{"formula": "a-InGaZnO4", "case": "O atom (bonded to 1 In, 1 Ga and 2 Zn; 3.20 Å from the defect) at an O vacancy (charge 0; the missing O was bonded to 2 In, 1 Ga and 1 Zn; nearest metals Ga at 1.4 Å, In at 2.0 Å, Zn at 2.5 Å, In at 2.7 Å and Zn at 3.2 Å)", "xc": "DFT (r2SCAN)", "remark": "such values missed their lab check; a learned potential made the glass", "¹⁷O quadrupole coupling C_Q (eQV_zz/h) [MHz]": -3.42, "EFG asymmetry parameter η": 0.70}